r2SCAN+rVV10 on rescaled rev-vdW-DF2 geometries run on outward migration of carbon at Ru(10-10), 1.4 C atoms/nm², from the most stable subsurface site within 2.15 Å of the surface to the most stable surface site (remark: a lower route may have been missed) finished: Ea (overall, without ZPE) = 0.17 eV
HSE06 ΔSCF on r2SCAN+rVV10 geometries run on a-SiO2 with CH3 bonded to surface Si at 4.1 groups/nm², O atom (in C5H8O2; bonded to H and C) of reacted acetylacetone (enol) (turned into C6H11O2 (with CH3 from the slab, on Si)), surface concentration Γ = 0.69 nm⁻² (remark: its lab check passed, but had no case like this; one small patch, and a learned potential made the glass; other products may be lower) finished: BE(O 1s) relative to E_vac of the surface prior to adsorption (single-line experimental calibration) = 537.54 eV, O 1s chemical shift referenced to the substrate's own O 1s line = 0.26 eV
transition-state theory on rev-vdW-DF2//r2SCAN+rVV10 run on bare Cu(111), reaction Ta(NMe2)5 → Ta(NMe2)4* + NMe2* (Ta(NMe2)5 = pentakis(dimethylamido)tantalum), 0.88 nm² cell, gas at 10 Pa (remark: this method missed its lab check on sticking probabilities; crowded by its periodic images; the product can fall back, so it assumes a further step that takes 1 s; with estimated vibrations) finished: log10 of the site-normalised net rate (s⁻¹) at 150 °C, parallel reactions not considered = -10.2, log10 of the site-normalised net rate (s⁻¹) at 250 °C, parallel reactions not considered = -11.2, log10 of the site-normalised net rate (s⁻¹) at 350 °C, parallel reactions not considered = -11.8, log10 of the site-normalised net rate (s⁻¹) at 450 °C, parallel reactions not considered = -12.2
B2GP-PLYP-D3(BJ)//ωB97X-D3(BJ) run on gas-phase dissociative ionization e⁻ + MoOCl(NEtMe) → MoCl(NEtMe)⁺ (rearranged) + O + 2 e⁻ (remark: not checked against measurements; a ground state's spin is unsure) finished: thermochemical onset at 0 K = 13.47 eV
r2SCAN+rVV10 run on otherwise H-covered Si(110), loss peak (mostly the Si-H stretch of SiH bonded to three Si) in the infrared difference spectrum (after less before, reacting groups only, field normal to the surface, 20 cm-1 line width) of the step Cl* + H* → HCl(g) (at two bonded surface atoms (Si-Cl and Ge-H)), 1.3 nm² cell (remark: not checked against measurements; this method's intensities are noisy on Si and Ge, and weak ones by twofold or more; the product may have lower forms) finished: IR intensity loss per cell (equivalent single line of the same peak height) = 15 km/mol
rev-vdW-DF2 run on elementary step *AlCl → *Al + *Cl on Mo(110) (remark: this method missed its lab check) finished: Ea from the adsorbed reactant = 0.27 eV, transition-state energy referenced to the vapour-phase reactant = -2.44 eV
scalar-relativistic r2SCAN run on isolated neutral Ca–Sn atom pair, lowest electronic state found, interaction energy divided by the bare nuclear Coulomb repulsion (remark: not checked against measurements) finished: screening function of the repulsive pair potential at 2 Å = 0.000487, screening function of the repulsive pair potential at 2.2 Å = 0.000165, screening function of the repulsive pair potential at 2.4 Å = -7.13e-05, screening function of the repulsive pair potential at 2.6 Å = -0.000233
HSE06 run on monoclinic HfO2(001) on amorphous SiO2, Hf atom (bonded to 7 O at 2.04 to 2.48 Å; 2.5 Å from the defect's centre; 1.5 Å into the monoclinic HfO2 from the interface) at an O vacancy (charge +2; 0.2 Å into the monoclinic HfO2 from the interface) in a stack (remark: one small model of the interface; includes a wider rearrangement of the stack; atoms move off their sites; the defect has rebonded away from its first site; not converged with the cell's size) finished: Hf IAO charge (ground state) = 1.59 e
HSE06 on r2SCAN+rVV10 geometries run on rock salt Al0.75Sc0.25N with Ca on 18.8% of the cation sites and compensating vacancies on 6.25% of the N sites, stress-free, one quasi-random Al27Sc12Ca9N45 cell (remark: the same calculation in r2SCAN+rVV10 missed its lab check) finished: energy above the wurtzite phase = 50.1 meV per formula unit
ωB97M-V//ωB97X-D3(BJ) run on gas-phase dissociation HfCp2⁺ → HfCp⁺ + Cp (remark: not checked against measurements; a ground state's spin is unsure; spin-contaminated) finished: energy change on dissociation at 0 K = 5.25 eV
HISS run on alpha-aluminum oxide, Se dopant on an O site (Se_O), net spin 1 μB at charge +3 and 0 μB at charge +2, in a metastable form at charge +3 and +2 (remark: one charge is never the lowest (negative U); one vibration describes it poorly; such barriers missed their lab check, and real ones can be far lower) finished: Eb (Marcus), electron capture, q = +3 = 1.75 eV, classical hole capture barrier at charge +2 from the configuration coordinate diagram = 0.44 eV, Eb (Marcus), hole capture, q = +2 = 0.07 eV
LDA run on RP-phase Sr2TiO4 co-doped with 1 K at the Sr site and 1 Ta at the Ti site per 4 f.u., lowest arrangement found, stress-free, space group Pmm2, the ideal Ruddlesden-Popper cell's axes a ≤ b, single domain at 0 K and fixed strain (remark: the same calculation in r2SCAN+rVV10 missed its lab check) finished: lowest principal static dielectric constant = 16.5, second-largest eigenvalue of the total (electronic + ionic) dielectric tensor = 87.8, static dielectric constant εs (largest principal component) = 92.1